Relaxed structures from a DFT study of SiH3SiH2SiH2 adsorbed on Si-terminated NiSi2(111) precovered with 5.2 CH2CHCH2 per nm²

They can include metastable forms and reference structures, such as a clean host or a free molecule. Learned potentials proposed many of the starting structures, and made any amorphous part.

A slab (C18H37Ni36Si75), relaxed in rev-vdW-DF2 with the first 54 atoms held:
166
Lattice="11.5344 0 0 -5.7672 9.9891 0 0 0 32.5" pbc="T T F"
Si 0 2.22 6
Si 3.845 2.22 6
Si 7.69 2.22 6
Si -1.922 5.55 6
Si 1.922 5.55 6
Si 5.767 5.55 6
Si -3.845 8.879 6
Si 0 8.879 6
Si 3.845 8.879 6
Ni 1.922 1.11 6.785
Ni 5.767 1.11 6.785
Ni 9.612 1.11 6.785
Ni 0 4.44 6.785
Ni 3.845 4.44 6.785
Ni 7.69 4.44 6.785
Ni -1.922 7.769 6.785
Ni 1.922 7.769 6.785
Ni 5.767 7.769 6.785
Si 0 0 7.57
Si 3.845 0 7.57
Si 7.69 0 7.57
Si -1.922 3.33 7.57
Si 1.922 3.33 7.57
Si 5.767 3.33 7.57
Si -3.845 6.659 7.57
Si 0 6.659 7.57
Si 3.845 6.659 7.57
Si 1.922 1.11 9.139
Si 5.767 1.11 9.139
Si 9.612 1.11 9.139
Si 0 4.44 9.139
Si 3.845 4.44 9.139
Si 7.69 4.44 9.139
Si -1.922 7.769 9.139
Si 1.922 7.769 9.139
Si 5.767 7.769 9.139
Ni 0 0 9.924
Ni 3.845 0 9.924
Ni 7.69 0 9.924
Ni -1.922 3.33 9.924
Ni 1.922 3.33 9.924
Ni 5.767 3.33 9.924
Ni -3.845 6.659 9.924
Ni 0 6.659 9.924
Ni 3.845 6.659 9.924
Si 0 2.22 10.709
Si 3.845 2.22 10.709
Si 7.69 2.22 10.709
Si -1.922 5.55 10.709
Si 1.922 5.55 10.709
Si 5.767 5.55 10.709
Si -3.845 8.879 10.709
Si 0 8.879 10.709
Si 3.845 8.879 10.709
Si -1.891 3.338 12.294
Si 1.939 3.295 12.287
Si 5.807 3.308 12.286
Si 3.862 6.642 12.286
Si -3.827 6.657 12.287
Si 0.024 6.664 12.29
Si -5.746 9.967 12.3
Si -1.888 9.957 12.289
Si 1.963 9.987 12.298
Ni 3.882 2.18 13.024
Ni 7.738 2.228 13.044
Ni 1.934 5.518 13.021
Ni 5.785 5.528 13.015
Ni -1.903 5.585 13.037
Ni 3.871 8.846 13.036
Ni -3.809 8.868 13.039
Ni 0.019 2.194 13.051
Ni 0.045 8.879 13.061
Si 3.862 4.412 13.745
Si 1.946 1.082 13.806
Si 5.82 1.112 13.815
Si 9.636 1.074 13.823
Si -0.011 4.433 13.763
Si 7.724 4.449 13.828
Si 1.956 7.73 13.814
Si 5.81 7.754 13.824
Si -1.893 7.786 13.89
Si 3.929 2.182 15.447
Si 5.76 5.509 15.395
Si 0.008 2.148 15.526
Si 7.788 2.249 15.496
Si 1.921 5.42 15.451
Si -1.944 5.627 15.498
Si -3.795 8.836 15.514
Si 3.892 8.778 15.504
Si 0.133 8.9 15.486
Ni 1.973 1.122 16.046
Ni -0.067 4.369 15.986
Ni 3.852 4.37 15.983
Ni 9.637 0.991 16.072
Ni 5.899 1.146 16.076
Ni 7.704 4.497 16.089
Ni 1.975 7.629 16.069
Ni 5.839 7.706 16.082
Ni -1.78 7.867 16.187
Si 3.907 0.084 16.849
Si 0.056 6.546 16.84
Si 9.577 3.292 16.927
Si 5.797 3.385 16.922
Si 3.916 6.556 16.886
Si -5.701 9.925 16.921
Si 1.924 3.326 16.971
Si 1.999 9.861 16.966
Si 7.074 6.249 17.546
C -1.804 7.491 18.248
C -0.725 6.479 18.574
H 8.276 2.322 18.652
H 0.285 3.761 18.719
C 5.66 4.007 18.748
H -1.118 5.469 18.74
C 4.393 6.241 18.709
C -3.219 7.191 18.677
H -1.482 8.44 18.692
H 0.439 9.401 18.663
C 0.394 0.285 18.8
H 0.313 1.385 18.83
C 9.253 2.824 18.797
C 1.378 3.893 18.795
H 1.552 4.983 18.753
C 5.757 5.539 18.818
C 1.525 9.55 18.829
H -3.75 8.143 18.852
H 1.451 0.045 19.002
H 3.277 2.091 19.023
Si 4.156 0.894 19.074
H 9.969 2.039 19.078
H 2.049 7.432 19.07
H 5.525 1.456 19.24
H 4.718 3.657 19.197
H 3.609 5.657 19.216
H 4.442 7.227 19.192
H 6.48 3.538 19.316
H 7.387 0.492 19.409
H -0.101 6.753 19.439
C 2.002 8.38 19.614
H 8.389 4.618 19.733
H -3.219 6.66 19.65
H 4.192 9.87 19.69
H 6.171 5.8 19.814
C 5.259 9.646 19.796
C 9.133 3.831 19.882
C 1.806 3.366 20.121
H 1.556 2.321 20.335
C 5.643 8.83 20.783
C 2.279 8.401 20.922
H -4.845 8.563 20.938
C -1.698 3.815 21.021
H 2.596 5.151 20.973
C 2.355 4.093 21.103
H -0.948 3.047 21.223
H -1.462 8.447 21.222
Si -1.873 9.888 21.201
H 2.559 7.492 21.457
H 4.914 8.398 21.47
H 2.242 9.326 21.504
H -3.271 9.979 21.727
H -1.841 4.579 21.788
H 6.648 1.34 21.916
H 2.574 3.654 22.077
Si 5.32 1.163 22.577
H 4.733 2.519 22.794
H 5.537 0.521 23.91

A slab (C18H37Ni36Si75), relaxed in rev-vdW-DF2 with the first 54 atoms held:
166
Lattice="11.5344 0 0 -5.7672 9.9891 0 0 0 32.5" pbc="T T F"
Si 0 2.22 6
Si 3.845 2.22 6
Si 7.69 2.22 6
Si -1.922 5.55 6
Si 1.922 5.55 6
Si 5.767 5.55 6
Si -3.845 8.879 6
Si 0 8.879 6
Si 3.845 8.879 6
Ni 1.922 1.11 6.785
Ni 5.767 1.11 6.785
Ni 9.612 1.11 6.785
Ni 0 4.44 6.785
Ni 3.845 4.44 6.785
Ni 7.69 4.44 6.785
Ni -1.922 7.769 6.785
Ni 1.922 7.769 6.785
Ni 5.767 7.769 6.785
Si 0 0 7.57
Si 3.845 0 7.57
Si 7.69 0 7.57
Si -1.922 3.33 7.57
Si 1.922 3.33 7.57
Si 5.767 3.33 7.57
Si -3.845 6.659 7.57
Si 0 6.659 7.57
Si 3.845 6.659 7.57
Si 1.922 1.11 9.139
Si 5.767 1.11 9.139
Si 9.612 1.11 9.139
Si 0 4.44 9.139
Si 3.845 4.44 9.139
Si 7.69 4.44 9.139
Si -1.922 7.769 9.139
Si 1.922 7.769 9.139
Si 5.767 7.769 9.139
Ni 0 0 9.924
Ni 3.845 0 9.924
Ni 7.69 0 9.924
Ni -1.922 3.33 9.924
Ni 1.922 3.33 9.924
Ni 5.767 3.33 9.924
Ni -3.845 6.659 9.924
Ni 0 6.659 9.924
Ni 3.845 6.659 9.924
Si 0 2.22 10.709
Si 3.845 2.22 10.709
Si 7.69 2.22 10.709
Si -1.922 5.55 10.709
Si 1.922 5.55 10.709
Si 5.767 5.55 10.709
Si -3.845 8.879 10.709
Si 0 8.879 10.709
Si 3.845 8.879 10.709
Si -1.903 3.337 12.287
Si 1.945 3.324 12.286
Si 5.782 3.327 12.289
Si 3.867 6.635 12.278
Si -3.809 6.656 12.299
Si 0.022 6.657 12.295
Si -5.721 9.972 12.29
Si -1.881 9.985 12.303
Si 1.941 9.974 12.292
Ni 0.016 2.213 13.009
Ni 3.865 2.223 13.035
Ni 7.701 2.215 13.036
Ni -1.884 5.543 13.048
Ni 1.939 5.535 13.022
Ni 5.79 5.545 13.043
Ni 3.879 8.848 13.029
Ni -3.792 8.88 13.054
Ni 0.04 8.874 13.07
Si 9.628 1.09 13.712
Si 1.956 1.121 13.838
Si 5.763 1.116 13.83
Si 3.854 4.433 13.841
Si 7.721 4.438 13.8
Si 1.951 7.725 13.818
Si 5.82 7.768 13.822
Si 0.044 4.435 13.874
Si -1.882 7.753 13.851
Si -0.02 2.184 15.384
Si 3.909 8.817 15.448
Si 7.688 2.193 15.485
Si -1.834 5.531 15.53
Si 1.981 5.475 15.504
Si 5.902 5.588 15.467
Si -3.745 8.924 15.517
Si 0.063 8.86 15.536
Si 3.844 2.27 15.566
Ni 9.607 1.047 15.934
Ni 7.777 4.409 16.044
Ni 5.769 1.107 16.072
Ni 1.901 1.182 16.099
Ni 0.063 4.356 16.149
Ni 4.006 4.51 16.074
Ni -1.843 7.739 16.112
Ni 1.989 7.723 16.057
Ni 5.874 7.799 16.088
Si 0.007 0.018 16.862
Si 3.864 0.009 16.939
Si 9.644 3.256 16.858
Si 3.932 6.677 16.909
Si 1.963 9.944 16.86
Si 5.832 3.355 16.964
Si 0.098 6.598 16.987
Si -3.765 6.653 16.953
Si 1.127 2.861 17.691
H 3.423 3.215 18.547
C -0.214 0.525 18.686
C 9.863 2.632 18.65
H 6.576 5.582 18.71
H 0.63 9.426 18.736
C 1.635 9.889 18.743
C -0.264 2.048 18.829
C 7.49 6.195 18.811
H -3.364 9.527 18.751
C -2.348 9.959 18.808
H 9.094 1.879 18.867
H 1.56 6.256 18.859
C 0.496 6.555 18.889
C 2.454 3.498 18.991
H 2.432 4.598 18.988
H 10.434 0.038 19.117
H 7.223 0.926 19.09
H 3.324 1.014 19.121
H 8.327 5.531 19.084
H 0.658 0.125 19.225
H -1.859 3.475 19.333
H -0.203 4.553 19.333
H 0.469 7.564 19.315
Si 5.924 3.181 19.36
H 2.896 8.19 19.405
H -1.439 8.106 19.478
H 5.153 1.931 19.618
H 7.354 2.809 19.618
H 5.174 7.463 19.629
C -0.284 5.583 19.687
C 2.507 9.17 19.71
C 7.277 7.245 19.837
C -1.558 9.153 19.768
H 0.067 2.293 19.855
C 6.087 7.764 20.155
C 2.309 2.957 20.371
H -3.373 7.587 20.381
H 2.61 1.916 20.526
C -1.028 5.815 20.775
H 5.984 8.521 20.933
C -1.058 9.568 20.939
C 2.79 9.638 20.932
H 3.182 6.422 20.993
H -1.141 6.807 21.215
H 4.603 0.61 21.284
H 8.185 0.621 21.269
H -1.543 4.996 21.285
C 1.822 3.606 21.439
Si 5.672 4.374 21.4
H 1.46 4.632 21.382
H -0.5 8.894 21.591
H 3.406 9.071 21.633
H 7.03 4.937 21.691
Si 4.071 5.949 22.095
H 5.523 3.18 22.305
H 1.753 3.109 22.408
H 4.774 7.136 22.671
H 3.226 5.371 23.181

A slab (C18H37Ni36Si75), relaxed in rev-vdW-DF2 with the first 54 atoms held:
166
Lattice="11.5344 0 0 -5.7672 9.9891 0 0 0 32.5" pbc="T T F"
Si 0 2.22 6
Si 3.845 2.22 6
Si 7.69 2.22 6
Si -1.922 5.55 6
Si 1.922 5.55 6
Si 5.767 5.55 6
Si -3.845 8.879 6
Si 0 8.879 6
Si 3.845 8.879 6
Ni 1.922 1.11 6.785
Ni 5.767 1.11 6.785
Ni 9.612 1.11 6.785
Ni 0 4.44 6.785
Ni 3.845 4.44 6.785
Ni 7.69 4.44 6.785
Ni -1.922 7.769 6.785
Ni 1.922 7.769 6.785
Ni 5.767 7.769 6.785
Si 0 0 7.57
Si 3.845 0 7.57
Si 7.69 0 7.57
Si -1.922 3.33 7.57
Si 1.922 3.33 7.57
Si 5.767 3.33 7.57
Si -3.845 6.659 7.57
Si 0 6.659 7.57
Si 3.845 6.659 7.57
Si 1.922 1.11 9.139
Si 5.767 1.11 9.139
Si 9.612 1.11 9.139
Si 0 4.44 9.139
Si 3.845 4.44 9.139
Si 7.69 4.44 9.139
Si -1.922 7.769 9.139
Si 1.922 7.769 9.139
Si 5.767 7.769 9.139
Ni 0 0 9.924
Ni 3.845 0 9.924
Ni 7.69 0 9.924
Ni -1.922 3.33 9.924
Ni 1.922 3.33 9.924
Ni 5.767 3.33 9.924
Ni -3.845 6.659 9.924
Ni 0 6.659 9.924
Ni 3.845 6.659 9.924
Si 0 2.22 10.709
Si 3.845 2.22 10.709
Si 7.69 2.22 10.709
Si -1.922 5.55 10.709
Si 1.922 5.55 10.709
Si 5.767 5.55 10.709
Si -3.845 8.879 10.709
Si 0 8.879 10.709
Si 3.845 8.879 10.709
Si -1.909 3.329 12.292
Si 1.961 3.301 12.285
Si 5.808 3.318 12.294
Si 3.871 6.633 12.292
Si -3.832 6.66 12.294
Si 0.019 6.653 12.293
Si -5.735 9.961 12.292
Si -1.879 9.969 12.294
Si 1.961 9.972 12.293
Ni 0.02 2.199 13.016
Ni 3.891 2.202 13.027
Ni 1.937 5.513 13.016
Ni 5.791 5.538 13.035
Ni -1.919 5.564 13.049
Ni 3.884 8.846 13.02
Ni -3.804 8.873 13.047
Ni 0.044 8.86 13.045
Ni 7.73 2.205 13.052
Si -0.001 4.422 13.75
Si 1.961 1.105 13.781
Si 5.807 1.088 13.798
Si 9.644 1.06 13.81
Si 3.884 4.423 13.83
Si 7.694 4.433 13.811
Si 1.968 7.74 13.818
Si 5.814 7.745 13.861
Si -1.882 7.772 13.865
Si 0.028 2.225 15.437
Si 1.921 5.463 15.391
Si 3.959 2.193 15.484
Si 7.773 2.152 15.512
Si -1.935 5.577 15.505
Si 0.114 8.821 15.514
Si 3.938 8.761 15.478
Si -3.749 8.921 15.498
Si 5.786 5.551 15.557
Ni 5.86 1.05 16.039
Ni 1.996 1.184 16.022
Ni -0.046 4.417 15.988
Ni 7.724 4.382 16.042
Ni 9.708 1.014 16.059
Ni 3.855 4.405 16.087
Ni 2.019 7.64 16.07
Ni -1.845 7.799 16.136
Ni 5.891 7.792 16.133
Si 0.156 0.088 16.881
Si 5.791 3.318 16.933
Si 9.61 3.255 16.922
Si 1.919 3.351 16.885
Si 0.06 6.597 16.904
Si 2.036 9.869 16.904
Si 3.912 0.04 16.974
Si -3.754 6.628 16.987
Si 3.179 6.124 17.564
H 4.061 8.698 17.837
C 5.013 8.158 17.982
H 5.438 6.112 18.641
C 4.627 6.846 18.595
C 5.964 9.183 18.569
C 1.665 3.913 18.697
C 0.539 6.26 18.727
H -4.564 8.779 18.738
C 3.546 0.406 18.848
C 1.845 5.44 18.826
H -2.505 5.668 18.834
C 7.991 6.044 18.845
C 1.738 9.951 18.8
H 2.505 0.062 18.948
C 5.892 3.088 18.859
H 7.335 5.159 18.88
H 7.366 1.044 18.964
H 3.508 1.502 18.961
H 5.585 2.034 18.976
H 0.681 3.591 19.046
H 0.753 9.491 18.963
H 6.959 3.127 19.135
H 0.699 7.254 19.175
H -0.559 1.903 19.342
Si -1.669 2.917 19.292
H 2.387 3.371 19.327
H -0.291 5.783 19.272
H 4.035 4.083 19.441
H 5.634 9.722 19.474
H 4.243 6.981 19.626
H 3.726 9.898 19.726
C 5.063 3.927 19.766
H 2.284 5.649 19.822
H -1.185 8.704 19.796
C 2.728 9.454 19.787
H -1.052 4.157 19.873
C -1.4 9.77 19.922
C -3.773 6.858 20.069
H 6.742 7.216 20.238
C 2.484 8.585 20.776
C 5.442 4.473 20.926
H -1.824 6.723 20.906
H 1.502 8.129 20.92
C 4.79 0.407 21.026
C -2.848 7.095 21.005
H 4.582 1.466 21.205
H 7.389 1.7 21.267
Si 8.668 2.464 21.281
H 6.456 4.385 21.316
H 4.736 5.056 21.522
H 3.262 8.316 21.494
H -0.404 9.87 21.792
H 10.858 0.202 21.91
H 8.409 3.809 21.889
H -3.08 7.665 21.906
Si 10.335 1.434 22.578
H -0.058 2.387 22.738
H 9.838 1.057 23.937

A slab (C18H37Ni36Si75), relaxed in rev-vdW-DF2 with the first 54 atoms held:
166
Lattice="11.5344 0 0 -5.7672 9.9891 0 0 0 32.5" pbc="T T F"
Si 0 2.22 6
Si 3.845 2.22 6
Si 7.69 2.22 6
Si -1.922 5.55 6
Si 1.922 5.55 6
Si 5.767 5.55 6
Si -3.845 8.879 6
Si 0 8.879 6
Si 3.845 8.879 6
Ni 1.922 1.11 6.785
Ni 5.767 1.11 6.785
Ni 9.612 1.11 6.785
Ni 0 4.44 6.785
Ni 3.845 4.44 6.785
Ni 7.69 4.44 6.785
Ni -1.922 7.769 6.785
Ni 1.922 7.769 6.785
Ni 5.767 7.769 6.785
Si 0 0 7.57
Si 3.845 0 7.57
Si 7.69 0 7.57
Si -1.922 3.33 7.57
Si 1.922 3.33 7.57
Si 5.767 3.33 7.57
Si -3.845 6.659 7.57
Si 0 6.659 7.57
Si 3.845 6.659 7.57
Si 1.922 1.11 9.139
Si 5.767 1.11 9.139
Si 9.612 1.11 9.139
Si 0 4.44 9.139
Si 3.845 4.44 9.139
Si 7.69 4.44 9.139
Si -1.922 7.769 9.139
Si 1.922 7.769 9.139
Si 5.767 7.769 9.139
Ni 0 0 9.924
Ni 3.845 0 9.924
Ni 7.69 0 9.924
Ni -1.922 3.33 9.924
Ni 1.922 3.33 9.924
Ni 5.767 3.33 9.924
Ni -3.845 6.659 9.924
Ni 0 6.659 9.924
Ni 3.845 6.659 9.924
Si 0 2.22 10.709
Si 3.845 2.22 10.709
Si 7.69 2.22 10.709
Si -1.922 5.55 10.709
Si 1.922 5.55 10.709
Si 5.767 5.55 10.709
Si -3.845 8.879 10.709
Si 0 8.879 10.709
Si 3.845 8.879 10.709
Si -1.885 3.338 12.296
Si 1.942 3.3 12.289
Si 5.812 3.309 12.286
Si 3.869 6.646 12.285
Si -3.818 6.663 12.288
Si 0.029 6.667 12.288
Si -5.738 9.972 12.302
Si -1.883 9.964 12.29
Si 1.969 9.988 12.298
Ni 3.883 2.187 13.025
Ni 7.742 2.225 13.042
Ni 1.939 5.526 13.021
Ni 5.796 5.531 13.009
Ni -1.895 5.586 13.036
Ni 3.879 8.849 13.038
Ni -3.8 8.874 13.046
Ni 0.025 2.197 13.055
Ni 0.049 8.881 13.054
Si 3.871 4.418 13.735
Si 1.954 1.087 13.82
Si 5.82 1.114 13.812
Si 9.642 1.078 13.823
Si -0.003 4.435 13.768
Si 7.734 4.447 13.823
Si 1.96 7.74 13.814
Si 5.819 7.756 13.813
Si -1.884 7.789 13.893
Si 1.945 5.445 15.444
Si 5.79 5.513 15.384
Si 0.02 2.156 15.539
Si 3.927 2.198 15.458
Si 7.794 2.242 15.497
Si -1.92 5.623 15.493
Si 3.914 8.786 15.504
Si -3.767 8.855 15.534
Si 0.139 8.913 15.478
Ni -0.034 4.374 15.994
Ni 3.878 4.394 15.969
Ni 9.644 0.999 16.072
Ni 1.983 1.14 16.064
Ni 5.883 1.155 16.069
Ni 7.731 4.484 16.083
Ni 1.989 7.659 16.071
Ni 5.869 7.708 16.065
Ni -1.76 7.865 16.189
Si 0.081 6.557 16.828
Si 3.912 0.1 16.896
Si 9.605 3.297 16.935
Si 5.814 3.384 16.905
Si 3.93 6.573 16.872
Si -5.706 9.92 16.913
Si 1.971 3.365 16.97
Si 1.987 9.895 16.964
Si 7.09 6.233 17.531
C -1.777 7.426 18.231
C -0.68 6.438 18.564
H 0.372 9.452 18.62
H 8.334 2.314 18.681
C 5.656 4.011 18.723
H 0.929 4.747 18.7
H -1.048 5.421 18.745
C 4.412 6.276 18.688
C -3.182 7.111 18.678
H -1.458 8.377 18.666
C 0.373 0.158 18.799
C 9.32 2.802 18.804
C 1.453 3.789 18.82
C 5.762 5.545 18.798
C 1.446 9.652 18.82
H 0.435 1.256 18.891
H -3.705 8.053 18.922
H 10.039 2.003 19.031
H 0.643 3.054 18.982
H -4.375 9.781 18.983
H 4.705 3.665 19.148
H 4.497 7.271 19.15
H 2.073 7.569 19.134
Si 3.935 0.648 19.24
H 3.615 5.736 19.219
H 6.462 3.535 19.309
H 7.249 0.621 19.366
H 5.041 1.635 19.411
H -0.063 6.747 19.422
H 2.679 1.398 19.503
H -3.165 6.525 19.618
C 1.964 8.53 19.648
H 4.147 9.862 19.696
H 6.179 5.798 19.794
C 5.204 9.603 19.81
C 9.249 3.769 19.929
H 8.469 4.533 19.863
C 2.279 3.878 20.066
H 3.053 3.131 20.242
C 5.572 8.841 20.845
H 1.291 5.557 20.929
C -1.504 3.735 21.016
C 2.065 4.79 21.023
H -4.921 8.556 21.005
C 2.225 8.604 20.957
H -0.718 2.985 21.137
H -0.708 8.185 21.141
Si -1.62 9.364 21.218
H 2.548 7.726 21.519
H 2.134 9.544 21.51
H 4.839 8.474 21.565
H -2.95 8.881 21.701
H -1.62 4.463 21.821
H 2.659 4.792 21.939
H 6.311 1.479 22.2
Si 4.993 0.982 22.706
H 4.053 2.146 22.748
H 5.181 0.474 24.099

A slab (C18H37Ni36Si75), relaxed in rev-vdW-DF2 with the first 54 atoms held:
166
Lattice="11.5344 0 0 -5.7672 9.9891 0 0 0 32.5" pbc="T T F"
Si 0 2.22 6
Si 3.845 2.22 6
Si 7.69 2.22 6
Si -1.922 5.55 6
Si 1.922 5.55 6
Si 5.767 5.55 6
Si -3.845 8.879 6
Si 0 8.879 6
Si 3.845 8.879 6
Ni 1.922 1.11 6.785
Ni 5.767 1.11 6.785
Ni 9.612 1.11 6.785
Ni 0 4.44 6.785
Ni 3.845 4.44 6.785
Ni 7.69 4.44 6.785
Ni -1.922 7.769 6.785
Ni 1.922 7.769 6.785
Ni 5.767 7.769 6.785
Si 0 0 7.57
Si 3.845 0 7.57
Si 7.69 0 7.57
Si -1.922 3.33 7.57
Si 1.922 3.33 7.57
Si 5.767 3.33 7.57
Si -3.845 6.659 7.57
Si 0 6.659 7.57
Si 3.845 6.659 7.57
Si 1.922 1.11 9.139
Si 5.767 1.11 9.139
Si 9.612 1.11 9.139
Si 0 4.44 9.139
Si 3.845 4.44 9.139
Si 7.69 4.44 9.139
Si -1.922 7.769 9.139
Si 1.922 7.769 9.139
Si 5.767 7.769 9.139
Ni 0 0 9.924
Ni 3.845 0 9.924
Ni 7.69 0 9.924
Ni -1.922 3.33 9.924
Ni 1.922 3.33 9.924
Ni 5.767 3.33 9.924
Ni -3.845 6.659 9.924
Ni 0 6.659 9.924
Ni 3.845 6.659 9.924
Si 0 2.22 10.709
Si 3.845 2.22 10.709
Si 7.69 2.22 10.709
Si -1.922 5.55 10.709
Si 1.922 5.55 10.709
Si 5.767 5.55 10.709
Si -3.845 8.879 10.709
Si 0 8.879 10.709
Si 3.845 8.879 10.709
Si 0.028 -0.001 12.287
Si 7.7 0.003 12.293
Si -1.879 3.32 12.295
Si 1.967 3.311 12.291
Si 5.809 3.31 12.285
Si -3.81 6.636 12.286
Si 0.02 6.642 12.299
Si 3.849 6.659 12.288
Si -1.886 9.959 12.286
Ni 0.055 2.213 13.041
Ni 3.913 2.178 13.031
Ni 1.941 5.532 13.049
Ni 5.785 5.534 13.024
Ni -3.816 8.853 13.016
Ni 0.025 8.861 13.038
Ni 3.853 8.896 13.028
Ni 7.73 2.224 13.054
Ni -1.9 5.533 13.054
Si 3.865 4.394 13.742
Si 5.78 7.761 13.729
Si 1.976 1.09 13.805
Si 9.661 1.117 13.823
Si 0.019 4.426 13.836
Si 7.713 4.443 13.833
Si 1.93 7.76 13.804
Si 5.827 1.071 13.882
Si -1.882 7.757 13.855
Si 5.738 5.558 15.44
Si -3.824 8.814 15.393
Si 3.953 2.094 15.471
Si 0.118 2.196 15.487
Si 7.798 2.261 15.475
Si -1.89 5.548 15.528
Si 1.918 5.505 15.532
Si 3.863 8.895 15.455
Si 0.036 8.868 15.552
Ni 3.827 4.357 15.959
Ni 1.982 7.719 16.037
Ni 5.752 7.76 15.963
Ni 2.029 1.021 16.054
Ni 9.708 1.134 16.087
Ni 0.001 4.409 16.091
Ni 7.676 4.494 16.105
Ni -1.898 7.772 16.125
Ni 5.976 1.1 16.178
Si 5.772 3.37 16.782
Si 1.981 3.211 16.94
Si 3.878 6.603 16.892
Si -3.864 6.721 16.924
Si -5.694 9.941 16.853
Si 2.082 9.924 16.939
Si 9.613 3.31 16.951
Si 0.033 6.69 16.997
Si -2.564 9.599 17.541
C 5.606 1.297 18.21
C 5.228 2.735 18.475
H 4.143 2.861 18.504
H 5.096 5.513 18.648
C 4.617 0.253 18.66
H 6.577 1.147 18.683
C 4.095 5.982 18.734
C -4.06 7.363 18.729
H 3.418 8.97 18.658
C -5.213 9.665 18.682
H 3.385 5.149 18.83
C -3.892 8.89 18.808
C 2.429 9.438 18.793
H 0.583 2.77 18.879
C 1.561 3.279 18.856
H -2.02 5.444 18.943
C 0.338 6.544 18.922
H -0.604 9.32 18.91
H 1.339 4.351 18.966
H 1.716 8.627 18.991
H 0.682 0.685 19.098
H 0.044 5.494 19.07
H 1.425 6.605 19.088
H 6.512 7.037 19.145
Si -2.236 3.987 19.199
H 5.51 9.18 19.244
H -3.282 6.867 19.326
H 5.659 3.166 19.386
H 4.115 0.58 19.594
H -1.487 7.401 19.805
H -3.468 9.127 19.805
C -0.404 7.33 19.947
C 8.212 0.37 19.961
H 10.276 0.883 20.023
C 2.377 2.883 20.04
H -1.056 3.599 20.049
C 4.06 6.814 19.969
H 4.699 7.7 20.003
H 3.308 3.433 20.201
H 6.409 4.963 20.309
H 7.254 0.501 20.477
C 9.289 0.982 20.471
Si 7.58 4.175 20.799
H 1.086 1.442 20.948
C 2.02 2.006 20.988
C 0.127 7.88 21.045
H 2.712 5.633 21.125
C 3.363 6.51 21.071
H 1.198 7.841 21.251
H 9.217 1.591 21.373
H 7.05 2.89 21.354
H -0.504 8.396 21.772
H 2.654 1.841 21.861
H 3.424 7.136 21.963
H -2.884 6.877 22.078
Si -3.002 5.456 22.528
H -1.645 4.958 22.902
H 7.661 5.424 23.744
